DFT results

compound	case	theory	remark	binding energy per atom relative to isolated adatoms (positive = bound) [eV]	energy cost of splitting off one atom as an isolated adatom [eV]	E_form per atom (vs. bulk metal) [eV]	cluster binding energy per atom with respect to atoms in vacuum (> 0 if bound) [eV]	fragmentation energy into adsorbed clusters of 4 and 2 atoms [eV]	fragmentation energy into adsorbed clusters of 3 and 3 atoms [eV]
adsorbed tantalum cluster of 6 atoms on clean ZrN(100)	lowest form found, unreacted with the surface	DFT-PBEsol	the same calculation in r2SCAN+rVV10 missed its lab check; a larger cell may hold a lower, longer shape	2.03	2.73	1.62	7.31	2.11	4.06